Calculated properties

hydrogenated amorphous silicon carbide (SiC:H) with 42% H (modelled as Si40C44H60), reaction Si-C + H2O → Si-OH + H-C of one molecule with one Si-C bond, at one 1.88 Å bond picked as typical, with the attacked Si bonded to 4 C, and the leaving C to 2 H and 2 Si at angles of 107°, 108° and 111° to the bond; PBE0-D3(BJ) on r²SCAN+rVV10 geometries (remark: not checked against measurements; the glass is a bond-switching model); E(pre-reaction complex) − E(empty glass) − E(free molecule): -0.38 eV
porous organosilicate glass (SiCOH) with two methyl groups to three Si (modelled as Si27C18O45H54), reaction Si-CH3 + H2 → Si-H + CH4 of one molecule with one Si-CH3 bond, at one 1.84 Å bond picked as typical, with the attacked Si bonded to 3 O and 1 C, and the leaving C to 3 H and 1 Si at angles of 111°, 111° and 112° to the bond; r²SCAN+rVV10 (remark: not checked against measurements; the glass is a bond-switching model); E(pre-reaction complex) − E(empty glass) − E(free molecule): -0.04 eV
hydrogenated amorphous SiCN with 39 atomic percent hydrogen (simulated as Si₃₆N₂₂C₂₈H₅₄), reaction Si-H + HCl → Si-Cl + H2 of one molecule with one Si-H bond, attack at Si bearing 1 H, 1 N and 2 C, leaving H attached to 1 Si, at one 1.49 Å bond selected for a low-energy TS; PBE0-D3(BJ) on r²SCAN+rVV10 geometries (remark: not checked against measurements; the glass is a bond-switching model); E(pre-reaction complex) − E(empty glass) − E(free molecule): -0.39 eV
non-crystalline SiO₂, reaction Si-O + H2S → Si-SH + H-O of one molecule with one Si-O bond, one scissile bond of 1.63 Å selected for a low-lying transition state, with 4 O around the target Si and 2 Si around the leaving O, whose other bond is at 117° to it; PBE0-D3(BJ) on r²SCAN+rVV10 geometries (remark: not checked against measurements; a learned potential made the glass); E(pre-reaction complex) − E(empty glass) − E(free molecule): -0.26 eV
amorphous GeS2, reaction S-S + HF → S-F + H-S of one molecule with one S-S bond, at one 2.06 Å bond picked for a low transition state, with the attacked S bonded to 2 S, and the leaving S to 1 S and 1 Ge at an angle of 96° to the bond; r²SCAN+rVV10 (remark: not checked against measurements; a learned potential made the glass); E(pre-reaction complex) − E(empty glass) − E(free molecule): -0.36 eV
BPSG dielectric containing three boron and two phosphorus atoms per 14 silicon atoms (represented by Si₂₈B₆P₄O₇₅), reaction B-O + HCl → B-Cl + H-O of one molecule with one B-O bond, attack on the B of one BO3 unit, at a 1.35 Å bond selected for a low-lying product, leaving O shared by 1 B and 1 Si at an angle of 134°; r²SCAN on r²SCAN+rVV10 geometries (remark: not checked against measurements; the glass is a bond-switching model); E(pre-reaction complex) − E(empty glass) − E(free molecule): 0.24 eV
amorphous SiBCN (hydrogen content 8 at.%, cell composition Si₂₈B₂₄N₅₄C₈H₁₀), reaction B-N + H2O → B-OH + H-N of one molecule with one B-N bond, for one 1.45 Å bond chosen for a low-energy transition state, attacked B bonded to 3 N, leaving N bonded to 1 H and 2 B at 104° and 118° to that bond; r²SCAN+rVV10 (remark: not checked against measurements; the glass is a bond-switching model; other bonds change too; this glass's gap and easiest reactions may be those of defects); E(pre-reaction complex) − E(empty glass) − E(free molecule): -1.10 eV
organosilicate glass (SiCOH) with one methyl group to each Si (modelled as Si22C22O33H66), reaction Si-O + HCl → Si-Cl + H-O of one molecule with one Si-O bond, at one 1.65 Å bond picked for a low product, with the attacked Si bonded to 3 O and 1 C, and the leaving O to 2 Si at an angle of 128° to the bond; PBE0-D3(BJ) on r²SCAN+rVV10 geometries (remark: not checked against measurements; the glass is a bond-switching model); E(pre-reaction complex) − E(empty glass) − E(free molecule): -0.19 eV
amorphous SiO₂ with one OH group per six Si atoms (Si₃₆O₇₅H₆ model), reaction Si-OH + H2 → Si-H + H2O of one molecule with one Si-OH bond, single site chosen for low TS energy, bond length: 1.62 Å, attacked Si coordination: 4 O, leaving O coordination: 1 H + 1 Si, bond angle at that O: 118°; r²SCAN on r²SCAN+rVV10 geometries (remark: not checked against measurements; the glass is a bond-switching model); E(pre-reaction complex) − E(empty glass) − E(free molecule): 0.11 eV
amorphous silicon nitride with excess silicon and 13 at.% incorporated H (SiN:H, simulated as Si₅₂N₅₆H₁₆), reaction Si-H + H2O → Si-OH + H2 of one molecule with one Si-H bond, at one 1.49 Å bond picked as typical, with the attacked Si bonded to 1 H, 1 N and 2 Si, and the leaving H to 1 Si; rev-vdW-DF2 on r²SCAN+rVV10 geometries (remark: not checked against measurements; the glass is a bond-switching model); E(pre-reaction complex) − E(empty glass) − E(free molecule): -0.68 eV
glassy phosphosilicate network of composition Si₃₂P₄O₇₄ with 0.125 P atoms per Si, reaction P=O + NH3 → P(NH2)-OH of one molecule with one P=O bond, for one 1.45 Å P=O bond chosen for a low-energy transition state, attacked P bonded to 4 O, double-bonded O to 1 P; r²SCAN+rVV10 (remark: not checked against measurements; the glass is a bond-switching model; other bonds change too); E(pre-reaction complex) − E(empty glass) − E(free molecule): -0.52 eV
amorphous SiOCN (hydrogen content 11 at.%, cell composition Si₄₀O₄₀N₁₈C₁₀H₁₄), reaction Si-C + HF → Si-F + H-C of one molecule with one Si-C bond, at one 1.84 Å bond picked for a low transition state, with the attacked Si bonded to 2 O, 1 N and 1 C, and the leaving C to 4 Si at angles of 96°, 103° and 119° to the bond; rev-vdW-DF2 on r²SCAN+rVV10 geometries (remark: not checked against measurements; the glass is a bond-switching model); E(pre-reaction complex) − E(empty glass) − E(free molecule): -0.51 eV
non-crystalline Si₂N₂O, reaction Si-N + NH3 → Si-NH2 + H-N of one molecule with one Si-N bond, a single 1.69 Å bond taken as typical, Si under attack has 1 Si–O and 3 Si–N bonds, leaving N bridges 3 Si with angles of 90° and 156° to the attacked bond; r²SCAN+rVV10 (remark: not checked against measurements; a learned potential made the glass); E(pre-reaction complex) − E(empty glass) − E(free molecule): 0.92 eV
non-crystalline Al₂O₃, reaction Al-O + HF → Al-F + H-O of one molecule with one Al-O bond, attack on the Al of an AlO5 unit at one 1.85 Å bond chosen for a low saddle point, leaving O shared by 3 Al at 92° and 145° to that bond; PBE0-D3(BJ) on r²SCAN+rVV10 geometries (remark: not checked against measurements; a learned potential made the glass; the search is unsure in glasses with a metal); E(pre-reaction complex) − E(empty glass) − E(free molecule): -0.41 eV
amorphous hydrogenated silicon with 10 at.% hydrogen content (simulated as H₁₂Si₁₀₈), reaction Si-Si + H2O → Si-OH + H-Si of one molecule with one Si-Si bond, at one 2.45 Å bond picked for a low transition state, with the attacked Si bonded to 1 H and 3 Si, and the leaving Si to 4 Si at angles of 109°, 119° and 122° to the bond; PBE0-D3(BJ) on r²SCAN+rVV10 geometries (remark: not checked against measurements; a learned potential made the glass; some cells of the glass have a lower form); E(pre-reaction complex) − E(empty glass) − E(free molecule): -0.44 eV
hydrogenated silicon nitride glass (SiN:H, H atomic fraction 20%) represented by Si₄₄N₆₂H₂₆, reaction Si-H + H2O → Si-OH + H2 of one molecule with one Si-H bond, r(Si–H) = 1.49 Å, one bond selected for low ETS, attacked Si CN = 1 (H) + 3 (N), leaving H CN = 1 (Si); r²SCAN+rVV10 (remark: not checked against measurements; the glass is a bond-switching model); E(pre-reaction complex) − E(empty glass) − E(free molecule): 0.11 eV
non-crystalline Zn₂SiO₄, reaction Si-O + H2O → Si-OH + H-O of one molecule with one Si-O bond, one site chosen for a low-lying TS, bond length 1.62 Å, attacked Si neighbors: 4 O, leaving O neighbors: 1 Si + 2 Zn, angles to the bond: 95°, 142°; r²SCAN+rVV10 (remark: not checked against measurements; a learned potential made the glass; other bonds change too; the search is unsure in glasses with a metal; includes a lasting rearrangement of the glass); E(pre-reaction complex) − E(empty glass) − E(free molecule): -0.89 eV
amorphous CaMgSi2O6, reaction Mg-O + H2O → Mg-OH + H-O of one molecule with one Mg-O bond, at one 2.1 Å bond picked for a low transition state, with the attacked Mg bonded to 4 O, and the leaving O to 1 Si, 1 Mg and 2 Ca at angles of 92°, 97° and 110° to the bond; PBE0-D3(BJ) on r²SCAN+rVV10 geometries (remark: not checked against measurements; a learned potential made the glass; other bonds change too; the search is unsure in glasses with a metal; includes a lasting rearrangement of the glass); E(pre-reaction complex) − E(empty glass) − E(free molecule): -0.44 eV
organosilicate glass (SiCOH) with CH3/Si = 1/3 (Si₃₀C₁₀O₅₅H₃₀ model), reaction Si-CH3 + NH3 → Si-NH2 + CH4 of one molecule with one Si-CH3 bond, attack on Si bonded to 3 O and 1 C, cleaving one 1.83 Å bond to C that carries 3 H and 1 Si, at 109°, 112° and 113° to that bond, site chosen for low product energy; rev-vdW-DF2 on r²SCAN+rVV10 geometries (remark: not checked against measurements; the glass is a bond-switching model); E(pre-reaction complex) − E(empty glass) − E(free molecule): -0.03 eV
hydrogenated amorphous silicon carbonitride (SiCN:H) with 21% H (modelled as Si46N32C26H28), reaction Si-C + NH3 → Si-NH2 + H-C of one molecule with one Si-C bond, at one 1.88 Å bond picked as typical, with the attacked Si bonded to 2 N and 2 C, and the leaving C to 1 H and 3 Si at angles of 109°, 114° and 116° to the bond; PBE0-D3(BJ) on r²SCAN+rVV10 geometries (remark: not checked against measurements; the glass is a bond-switching model; this glass's gap and easiest reactions may be those of defects); E(pre-reaction complex) − E(empty glass) − E(free molecule): -0.62 eV
non-crystalline Ga₂O₃, reaction Ga-O + H2O → Ga-OH + H-O of one molecule with one Ga-O bond, for one representative 1.82 Å Ga–O bond, attacked Ga coordinated by 4 O, leaving O by 3 Ga, at 119° and 133° to the breaking bond; r²SCAN+rVV10 (remark: not checked against measurements; a learned potential made the glass; other bonds change too; the search is unsure in glasses with a metal); E(pre-reaction complex) − E(empty glass) − E(free molecule): -0.87 eV
carbon-bridged OSG (SiCOH) with bridging CH₂:O = 1:3 (model Si₃₂C₁₆O₄₈H₃₂), reaction Si-O + NH3 → Si-NH2 + H-O of one molecule with one Si-O bond, one scissile bond of 1.62 Å selected for a low-lying transition state, with 4 O around the target Si and 2 Si around the leaving O, whose other bond is at 135° to it; rev-vdW-DF2 on r²SCAN+rVV10 geometries (remark: not checked against measurements; the glass is a bond-switching model); E(pre-reaction complex) − E(empty glass) − E(free molecule): -0.15 eV